DFT results

Task: estimate the r2SCAN meta-GGA result for YGa₅Al (space group P4/mmm).
Answer: R(450 nm) 79 %, R(550 nm) 77 %, R(633 nm) 76 % and R(650 nm) 76 %